CoAg3Cu2 (P3m1) / EAM (force field) / G_Hill 38.25 GPa / aggregate Young's modulus Y (VRH) 103.9 GPa / C11 186.3 GPa / C12 93.90 GPa / C13 83.93 GPa / C33 199.3 GPa
YAsTe (P4/nmm) / DFT (LDA) / DOS within ~0.4 eV of E_F 0.335 states/eV per atom
Ti₆N₅ (C2/m) / hybrid DFT (HSE06) / DOS within ~0.4 eV of E_F 0.335 states/eV per atom
Ba3Sr2In4 (P-3m1), (10-11) surface, 9.2 Å film / WC / work function 1.80 eV
InGa₃Al₂Sb₆ (C2), neutral Ga monovacancy (site 2 of 3), 36-atom supercell, referenced to the pure elements / MACE-MPA-0 (machine-learned potential) / formation energy 1.42 eV
YCuW₂O₈ (P1̄) / evGW0@r2SCAN / median of the optical transition energies 7.963 eV
AgSbSeS2 (Cm) / DFT (r2SCAN) / average nearest-neighbor distance around Se (CN = 3) 2.616 Å / average nearest-neighbor distance around S (CN = 3) 2.589 Å
AgVF₆ (R3̄), neutral vanadium monovacancy, 32-atom supercell, referenced to the pure elements / DFT-PBEsol / formation energy 14.76 eV
CrIr₃ (P6₃/mmc) / DFT (LDA) / DOS within ~0.2 eV of E_F 0.889 states/eV per atom / spin polarisation of the electronic states near the Fermi level 3.41 % / max. atomic spin moment m_s 0.087 μ_B
Ta₆WMo₅ (Immm) / rev-vdW-DF2 (remark: doubtful: it includes the strain energy of another functional's geometry) / heat of formation -0.18 eV per atom
Fe₃Ni₄Ga (I4/mmm) / DFT-PBEsol / lowest ω_opt(Γ) (< 0 if imaginary) 144.3 cm^-1
Mg₅Ag₆Pb (C2/m) / PET-OMat-S (machine-learned potential) / average volume per atom 19.5 Å3/atom